Crystal  Space group  Functional  Enthalpy of formation [eV atom⁻¹]
MgTe2O5  Pbcn, #60  r²SCAN  -1.60